Ta3AlC2 MAX phase, isolated As solute atom
functional: r²SCAN
heat of solution of As: 0.74 eV
heat of solution of As at saturation: 1.63 eV
change of volume by one atom of As: -1.3 Å³

hexagonal Mo1 Ru3 (space group #187), isolated As solute atom
functional: r²SCAN
heat of solution of As: -0.41 eV
heat of solution of As at saturation: 0.30 eV
change of volume by one atom of As: -0.9 Å³

HfTi5N5 (space group C2/m), dilute As solute
functional: r²SCAN
heat of solution of As: 1.99 eV
heat of solution of As at saturation: 3.94 eV
change of volume by one atom of As: 13.5 Å³

rhombohedral Hf3 N1 (space group #167), isolated As solute atom
functional: r²SCAN
heat of solution of As: -0.45 eV
heat of solution of As at saturation: 2.27 eV
change of volume by one atom of As: 18.7 Å³

orthorhombic B4 Nb3 (space group #71), isolated As solute atom
functional: PBEsol
heat of solution of As: 2.48 eV
heat of solution of As at saturation: 3.10 eV
change of volume by one atom of As: 10.1 Å³

rhombohedral ordered Hf0.75Ti0.25N (space group #166), isolated As solute atom
functional: r²SCAN
heat of solution of As: 1.91 eV
heat of solution of As at saturation: 3.30 eV
change of volume by one atom of As: 15.6 Å³

triclinic N8 Zr7 (space group #2), isolated As solute atom
functional: r²SCAN
heat of solution of As: 2.36 eV
heat of solution of As at saturation: 2.36 eV
change of volume by one atom of As: 11.9 Å³